{"formula": "Ti5Ir3", "sg": "P63/mcm", "xc": "DFT (r2SCAN)", "titanium 3d density of states at the Fermi energy per eV per titanium atom": 1.31, "iridium 5d density of states at the Fermi energy per eV per iridium atom": 0.23}
{"formula": "K7ZrP4", "sg": "Pmn2_1", "xc": "hybrid DFT (HSE06)", "calculated E_g [eV]": 0.26}
{"formula": "CaRhGe", "sg": "P4/nmm", "xc": "DFT (r2SCAN)", "ħω_p [eV]": 3.76, "r.m.s. Fermi speed [×10⁵ m/s]": 4.79, "ρ_0 × λ [×10⁻¹⁶ Ω m²]": 17.2, "minimum plasma energy ħω_p [eV]": 3.65, "maximum plasma energy ħω_p [eV]": 3.81, "product of bulk resistivity and mean free path (ρ_0λ) along the optimal axis [×10⁻¹⁶ Ω m²]": 16.3}
{"formula": "Y3Ag3TiSe8", "sg": "R-3m", "xc": "r2SCAN+rVV10", "band-gap shift per unit pressure [meV/GPa]": -33.6, "calculated hydrostatic deformation potential of the gap (dE_g/dlnV) [eV]": 1.94, "calculated change in the smallest direct energy gap per unit volumetric strain [eV]": 2.15, "bulk modulus [GPa]": 57.8}
{"formula": "LaYPd4", "sg": "F-43m", "xc": "DFT (r2SCAN)", "number of electrons in occupied 5d states per La atom": 2.3, "band center ε_5d − E_F of occupied La states [eV]": -2.83, "number of electrons in occupied 4f states per La atom": 0.2, "band center ε_4f − E_F of occupied La states [eV]": -2.50, "number of electrons in occupied 4d states per Y atom": 1.8, "band center ε_4d − E_F of occupied Y states [eV]": -2.86}
{"formula": "MgIrGe2", "sg": "Cmcm", "xc": "DFT (r2SCAN)", "ħω_p [eV]": 4.18, "r.m.s. Fermi speed [×10⁵ m/s]": 6.59, "ρ_0 × λ [×10⁻¹⁶ Ω m²]": 20.3, "minimum plasma energy ħω_p [eV]": 3.72, "maximum plasma energy ħω_p [eV]": 4.70, "product of bulk resistivity and mean free path (ρ_0λ) along the optimal axis [×10⁻¹⁶ Ω m²]": 17.0}
{"formula": "LaYbO3 perovskite", "xc": "DFT (r2SCAN)", "band-gap shift per unit pressure [meV/GPa]": 0.9, "calculated hydrostatic deformation potential of the gap (dE_g/dlnV) [eV]": -0.13, "calculated change in the smallest direct energy gap per unit volumetric strain [eV]": -0.18, "volume dependence of the magnetic moment, ∂ln m/∂ln V": 0.01, "bulk modulus [GPa]": 150}
{"formula": "Tl3PaBr7", "sg": "Cm", "xc": "r2SCAN+rVV10", "Pa spin moment magnitude (with SOC) [μ_B]": 0.88, "net spin magnetic moment including spin–orbit interaction [μB per formula unit]": 0.93}
{"formula": "TaPt3", "sg": "P6_3/mmc", "xc": "DFT (r2SCAN)", "D(E_F) with spin-orbit interaction [per eV per atom]": 0.45, "cohesive energy E_c including the spin-orbit interaction [eV/atom]": 6.46}
{"formula": "monoclinic perovskite BiMnO3", "sg": "C2/c", "expt.": "BiMnO3 (monoclinic perovskite, C2): ordered moment 3.2 μB (for Mn, 20 K, neutron powder diffraction)", "xc": "hybrid DFT (HSE06)", "size of the largest magnetic moment inside any manganese atomic sphere [μ_B]": 3.39}
{"formula": "C12H30O24Sm2", "sg": "P-1", "xc": "r2SCAN+rVV10", "average net Bader charge per Sm atom [e]": 2.34, "average net Bader charge per H atom [e]": 0.53, "average net Bader charge per C atom [e]": 0.84, "average net Bader charge per O atom [e]": -1.28}
{"formula": "Cs2PaI5Br", "sg": "I4mm", "xc": "r2SCAN+rVV10", "effective mass of electrons [m_e]": 17.00}
{"formula": "Ca2NbIr4Ge3", "sg": "P-4m2", "xc": "DFT (r2SCAN)", "interband part of Im ε(ω) at a photon energy of 0.5 eV": 27, "interband part of Im ε(ω) at a photon energy of 0.75 eV": 31, "interband part of Im ε(ω) at a photon energy of 1 eV": 17, "interband part of Im ε(ω) at a photon energy of 1.25 eV": 19, "interband part of Im ε(ω) at a photon energy of 1.5 eV": 20, "interband part of Im ε(ω) at a photon energy of 2 eV": 17}
{"formula": "HfSnSe4", "sg": "C2/m", "xc": "r2SCAN+rVV10", "NN Hf–Se separation [Å]": 2.67, "NN Sn–Se separation [Å]": 2.69}
{"formula": "Sr3Ni2Cu2P4", "sg": "P-3m1", "xc": "DFT (r2SCAN)", "wavelength of the reflectance dip [nm]": 480, "reflectance at the dip [%]": 26}
{"formula": "K2Sb4S7", "sg": "C2/c", "xc": "r2SCAN+rVV10", "second-order elastic constant C11 [GPa]": 34.9, "second-order elastic constant C12 [GPa]": 13.8, "second-order elastic constant C13 [GPa]": 19.9, "second-order elastic constant C22 [GPa]": 38.8, "second-order elastic constant C23 [GPa]": 15.4, "second-order elastic constant C33 [GPa]": 40.8}